DFT results

With HSE, we obtain for Fe2Co5Ni (space group I4/mmm) (uniaxial [001] strain of -3%) (remark: doubtful: the cells may be in different spin or electronic states, so their differences needn't come from the stated change) a mean density of states in a window of roughly ±0.2 eV centred on EF of 0.436 states/eV per atom, a spin polarization P close to the Fermi level of -50.18 % and a largest single-site spin moment (m_max) of 3.178 μB.

With r²SCAN, we obtain for ScPd5As (space group P4/mmm) a mean density of states in a window of roughly ±0.2 eV centred on EF of 0.232 states/eV per atom, a G_VRH of 60.72 GPa, an E_Hill of 161.6 GPa, an elastic stiffness coefficient c11 of 223.4 GPa, an elastic stiffness coefficient c12 of 135.0 GPa and an elastic stiffness coefficient c13 of 120.5 GPa.

With GGA-PBEsol, we obtain for Rb4Al5In (space group Imm2) (-1% (001) biaxial strain) a mean density of states in a window of roughly ±0.2 eV centred on EF of 0.100 states/eV per atom, an energy relative to the unstrained structure of 1.232 meV atom⁻¹ and a mean in-plane stress (negative in compression) of -0.598 GPa.

Calculations on Ru3CuAl4 (space group Cmmm) with DFT-LDA yield a mean density of states in a window of roughly ±0.2 eV centred on EF of 0.299 states/eV per atom.

With r²SCAN, we obtain for Fe3Sn2 (space group R-3m) a mean density of states in a window of roughly ±0.2 eV centred on EF of 0.488 states/eV per atom, a spin polarization P close to the Fermi level of -19.61 % and a largest single-site spin moment (m_max) of 2.465 μB. When it is measured, the ordered moment is 2.02 μB (rhombohedral, for Fe, 4.2 K).

With r²SCAN, we obtain for Mn7Pb (space group Fm-3m) (at the lattice parameters of Mn7Ge) (remark: doubtful) a mean density of states in a window of roughly ±0.2 eV centred on EF of 0.922 states/eV per atom.

With r²SCAN, we obtain for Ti4GeC2P (space group P-6m2) (uniaxial [11-20] strain of -1%) a mean density of states in a window of roughly ±0.2 eV centred on EF of 0.377 states/eV per atom, an energy relative to the unstrained structure of 1.165 meV atom⁻¹ and a stress along the uniaxial loading direction (positive for tension) of -2.802 GPa.

Calculations on DySH (space group P-6m2) with LDA (VWN) yield a mean density of states in a window of roughly ±0.2 eV centred on EF of 4.359 states/eV per atom, an average Fermi velocity of 0.225 10⁵ m/s, a spin polarization P close to the Fermi level of -99.64 % and a largest single-site spin moment (m_max) of 4.901 μB.

Calculations on Pt2AgCuAl6 (space group P3m1) with DFT-LDA yield a mean density of states in a window of roughly ±0.2 eV centred on EF of 0.212 states/eV per atom.

With GGA-PBEsol, we obtain for ScCu5Au4 (space group C2/m) a mean density of states in a window of roughly ±0.2 eV centred on EF of 0.349 states/eV per atom.

Calculations on Ca2InBi5 (space group I4/mmm) with PBEsol+D3(BJ) yield a mean density of states in a window of roughly ±0.2 eV centred on EF of 0.525 states/eV per atom.

With r²SCAN, we obtain for CoCuAs (space group P4/nmm) a mean density of states in a window of roughly ±0.2 eV centred on EF of 0.593 states/eV per atom, a spin polarization P close to the Fermi level of 40.12 % and a largest single-site spin moment (m_max) of 0.611 μB.